Calculated properties

Calculations on Y on Al's site next to a vacancy of Al in wurtzite AlN (P63mc) (charge -1, spin 1, about Cs symmetry) with HSE06 yield a sum of Al atomic spin populations of 0.01 electrons, a sum of N atomic spin populations of 1.98 electrons and a sum of Y atomic spin populations of 0.00 electrons.

Calculations on a pair made of Al incorporated on the Ti sublattice and interstitial H in tetragonal SrTiO₃ (charge +1, spin 1/2, about C1 symmetry, nucleus: Sr with 1 H at 2.44 Å and 11 O at 2.54 to 2.87 Å, 2.85 Å from the atom with the most spin) with PBEsol on HSE06 geometries (remark: some of the distortion may be the host's own) yield a spin-up minus spin-down electron count in the atom's Voronoi cell of -0.002 electrons.

Calculations on the elementary step HCOOH* → COOH* + H* on C₆H₆-covered Mo(321) with 1.2 preadsorbed C₆H₆ per nm² (A = 1.67 nm²) with RPBE//rev-vdW-DF2 (remark: not checked against measurements) yield a ΔE_rxn (species adsorbed separately) of -0.46 eV.

With PBEsol ΔSCF on r²SCAN+rVV10 geometries, we obtain for a surface Ga atom (bonded to 3 O, and to O of the adsorbate; 0.1 Å below the adsorbate-free surface's top heavy atom) beside intact adsorbed iPrOH on bare β-Ga2O3(010) (coverage 0.73 per nm²) (remark: its lab check passed, but had no case like this; the surface is metastable, as it has a lower form; its calibration, in a metal, may not carry over) a Ga 2p3/2 core ionization energy (relative to the vacuum level of the surface with no adsorbate, calibrated using one experimental peak) of 1122.78 eV.

With LAK on r²SCAN geometries, we obtain for a Ga atom (bonded to 4 O; 2.74 Å from the defect) at interstitial H (charge -1; as H on metal; nearest metals In at 1.8 Å, Zn at 1.9 Å, Ga at 2.7 Å, Zn at 2.8 Å and In at 3.6 Å) in amorphous InGaZnO_x (In/Ga/Zn molar ratio 2/1/2) (remark: such values missed their lab check; a learned potential made the glass; usually not the lowest form at this charge; includes a lasting rearrangement of the glass) a quadrupole interaction constant C_Q of the ⁷¹Ga nucleus of 22.9 MHz.

Calculations on the aqueous-phase reaction of OH⁻ with SiH₂(SiH₃)-SiH₃ (Si cluster model) that breaks the Si-Si bond (associative attack at 1 molar etchant, with 4 more water molecules included explicitly) with r²SCAN-D4/SMD//B3LYP-D4 (remark: this method missed its lab check) yield a Gibbs energy of activation at 25 °C taken as the largest increase from the reactants or any preceding minimum of 62.5 kJ/mol and a log10(k_Eyring/s⁻¹) per bond at 25 °C with 1 mol/L etchant of 1.8.

Calculations on a pair made of F incorporated on the O sublattice and Si incorporated on the Y sublattice in cubic Y₂O₃ (charge 0, on the Y site with 6 O at 2.25 to 2.33 Å, atom: F with 3 Y at 2.25 to 2.38 Å and 2 O at 2.82 to 2.83 Å, part of the defect) with PBEsol ΔSCF on r²SCAN geometries (remark: such values missed their lab check, which had only other elements) yield a F 1s core-level binding energy shift relative to substitutional F on the O site in charge state +1 of -0.94 eV.

Calculations on one Ar atom on free-standing monolayer 1H-WSe₂ with two Se vacancies, one in each face and as close as they can be with RPBE-D3(0) on r²SCAN+rVV10 geometries (remark: r2SCAN+rVV10 missed its lab check on the few such cases measured; bonds of the sheet break open; new bonds form within the sheet; partly strain, at r2SCAN+rVV10's lattice constant) yield a potential energy at the permeation saddle point relative to infinite gas–sheet separation of 6.16 eV and an activation barrier Ea for the physisorbed species to penetrate the sheet of 6.33 eV.

With HSE06, we obtain for Ir incorporated on the Ti sublattice in rutile (TiO₂) (charge +1, spin 1, about D2h symmetry, nucleus: Ti with 6 O at 1.88 to 2.05 Å, 3.61 Å from the atom with the most spin, mean of 4 alike) a spin-up minus spin-down electron count in the atom's Voronoi cell of 0.004 electrons, an atomic p spin population ρp (PAW sphere) of 0.001 electrons and a d-orbital spin population in the atom's PAW sphere of 0.002 electrons.

Calculations on Nb on Hf's site next to Si on Hf's site in monoclinic HfO2 (P21/c) (charge -2, spin 1/2, about C1 symmetry, nucleus: Nb with 7 O at 2.09 to 2.30 Å, part of the defect and with the most spin) with PBEsol on HSE06 geometries (remark: may be spin-contaminated) yield a spin-up minus spin-down electron count in the atom's Voronoi cell of 1.319 electrons.

Calculations on a Zn atom (with a share of the trapped electrons; neighbours O at 1.96, 1.98 and 2.23 Å; nearest metal Zn at 2.42 Å; 2.22 Å from the defect) at interstitial H (charge -1; as a hydroxyl; nearest metals Zn at 2.2 Å, Zn at 2.3 Å, Zn at 2.3 Å, Zn at 2.4 Å and Zn at 2.5 Å) in non-crystalline Ga-Zn oxide of metal composition Ga:Zn = 1:5 with r²SCAN (remark: a learned potential made the glass; it may ionize in a larger cell; metals trap two of the electrons, and in HSE06 such forms are almost never as stable as charge +1) yield an additional s electron count in the atom's sphere compared with its defect-free value of 0.13.

Calculations on gaseous Hf(NiPr2)(OMe)3 (name: (diisopropylamido)trimethoxohafnium) with ωB97M-V without VV10//ωB97X-D3(BJ) (remark: not checked against measurements) yield an average static electronic dipole polarizability of 26.1 Å³.

With DD-PBE0 on r²SCAN geometries, we obtain for an extra Al atom in amorphous GeSe2 (charge +3, Fermi level at mid-gap, mean over cells' lowest sites) (remark: not checked against measurements; a learned potential made the glass; the guest binds to a flaw of the glass in some cells) a formation energy with μ_Al set to the energy of an isolated Al atom of -2.97 eV.

With binary-encounter-Bethe (BEB) theory on G0W0 levels//ωB97X-D3(BJ), we obtain for gaseous GaCl(OiPr) (name: chloro(isopropoxo)gallium) (remark: not checked against measurements) a k_ion (Maxwellian electrons, kBT = 2 eV) of 3.8e-16 m³/s, a k_ion (Maxwellian electrons, kBT = 3 eV) of 3.2e-15 m³/s, a k_ion (Maxwellian electrons, kBT = 5 eV) of 2.1e-14 m³/s and a k_ion (Maxwellian electrons, kBT = 10 eV) of 1.1e-13 m³/s.

With r²SCAN, we obtain for B incorporated on the Ga sublattice in hexagonal GaN (charge +1, C3v symmetry, local vibrational mode: the 6th highest of 6, 2-fold degenerate, in a phonon gap) a fraction of the mode's kinetic energy on an N atom 1.53 Å from the defect's B (larger fraction of 2 such atoms) of 0.21, a fraction of the mode's kinetic energy on one N atom 1.54 Å from the defect B atom of 0.20, a mode kinetic energy fraction on N at 1.53 Å from the defect B atom (lower value of 2 such neighbors) of 0.20 and a kinetic energy distribution (KED) fraction for the B atom in the defect of 0.20.

Calculations on a free-standing (111) slab of monoclinic (P21/c) Hf₀.₅Zr₀.₅O₂ with 6 cation layers (Hf and Zr in alternate planes, bare, doped with 1 La for Hf and 1 interstitial H per 49 Å² cell, dopants in the outermost cation layer) with LDA on r²SCAN+rVV10 geometries (remark: not checked against measurements) yield a dopant solution energy (H₂O and hexagonal La₂O₃ consumed, monoclinic HfO₂ formed) of -2.042 eV per La and a change in vacuum-level discontinuity on dopant incorporation (surface near the dopants minus remote surface) of -0.98 eV.

With r²SCAN, we obtain for an O atom (neighbours Ga at 1.84 Å (which has 4 O), Zn at 2.00 Å (5 O), Zn at 2.05 Å (4 O), Ga at 2.14 Å (5 O)) in amorphous In-Ga-Zn oxide (In:Ga:Zn = 2:1:3) (defect-free, quenched sample 7) (remark: not checked against measurements; a learned potential made the glass) an initial-state contribution to the O 1s binding energy shift from the average over O atoms in the defect-free film of -0.52 eV.

With r²SCAN, we obtain for Cl trapped at a vacancy of Ta in TaN (P-6m2) (remark: not checked against measurements; the small cell strains the interstitial, raising its energy) a log₁₀ cv for 50% Cl trapping at 100 °C (cv in vacancies per host atom) of -77.6, a log₁₀ cv for 50% Cl trapping at 400 °C (cv in vacancies per host atom) of -43.2 and a log₁₀ cv for 50% Cl trapping at 800 °C (cv in vacancies per host atom) of -27.2.

Calculations on a shorted capacitor of polar (Pca21) Hf0.5Zr0.5O2 (001) between Si-ended CoSi2(001) electrodes (8 cation planes thick, ordered alloy, fluorite-type CoSi2 strained to fit the film, abrupt single-domain model, polarization counted from cubic fluorite, with 1 O added for each outermost cation at its top interface, at the top electrode) with RPBE on r²SCAN+rVV10 geometries (remark: the same calculation in r2SCAN+rVV10 missed its lab check; the electrode is strained by up to 5.1%; an electrode reconstructed; includes any change in the interface's bonding) yield a change in electron Schottky barrier height on polarization reversal (P away from minus toward the electrode) of 0.23 eV.

Calculations on a pair made of Hf incorporated on the Al sublattice and an Al vacancy in alpha-Al₂O₃ (R-3c, #167) (+1 charge state, S = 3/2, symmetry close to C1) with PBEsol on HSE06 geometries (remark: the ground state is unsure) yield a sum of Al atomic spin populations of -0.02 electrons, a sum of Hf atomic spin populations of 0.00 electrons and a sum of O atomic spin populations of 3.02 electrons.

With transition-state theory with Eckart tunneling on CCSD(T)//ωB97X-D3(BJ), we obtain for the oxidative addition Co(CH₂CHCH₂)(CO)₂(g) + CH₃OH(g) → CoH(CH₂CHCH₂)(CH₃O)(CO)₂(g) (remark: the same calculation in ωB97M-V missed its lab check on rates; a large T1 diagnostic; may be far slower at low pressure; its basis overbinds saddles with such heavy atoms, so the barrier is probably too low) a log10 of the high-pressure-limit rate constant (cm³ molecule⁻¹ s⁻¹) at 100 °C of -30.3, a log10 of the high-pressure-limit rate constant (cm³ molecule⁻¹ s⁻¹) at 200 °C of -27.1, a log10 of the high-pressure-limit rate constant (cm³ molecule⁻¹ s⁻¹) at 300 °C of -24.9 and a log10 of the high-pressure-limit rate constant (cm³ molecule⁻¹ s⁻¹) at 400 °C of -23.3.

With binary-encounter-Bethe (BEB) theory on G0W0 levels//ωB97X-D3(BJ), we obtain for gaseous BiF5 (name: bismuth pentafluoride) (remark: not checked against measurements) a k_ion (Maxwellian electrons, kBT = 2 eV) of 1.8e-17 m³/s, a k_ion (Maxwellian electrons, kBT = 3 eV) of 3.5e-16 m³/s, a k_ion (Maxwellian electrons, kBT = 5 eV) of 4.4e-15 m³/s and a k_ion (Maxwellian electrons, kBT = 10 eV) of 3.7e-14 m³/s.

Calculations on a C atom (bonded to 3 H and N; C-N 1.45 Å; one of 6 alike) of intact adsorbed Sn(NMe2)4 on F-terminated Si(100)-(2×1) (one F per dimer atom) (θ = 0.85 nm⁻²) with r²SCAN+rVV10 (remark: at best metastable, as a reacted form is lower) yield a C-H bond length (min) of 1.09 Å, a largest bond length d(C–H) of 1.10 Å and a height h above the top non-H atom of the adsorbate-free slab of 3.8 Å.

With LAK on r²SCAN geometries, we obtain for R3m InGaZnO₄ with 11.1% of the Zn atoms replaced by Sr (1.4×10²¹ cm⁻³) (crystalline, separate Ga and Zn layers, periodic dopants (q = 0), undoped r2SCAN cell, w/o SOC) (remark: not checked against measurements) a VBM energy of the doped crystal relative to the pristine VBM, after alignment at the host cores of -0.074 eV, a band-unfolding weight of the VBM state of 85 %, a VBM weight on Sr of 0.7 %, a doping-induced conduction band edge shift (aligned at the host cores) of 0.081 eV, a conduction-band-edge spectral weight after doping of 95 % and a Sr character at the bottom of the conduction band of 0.5 %.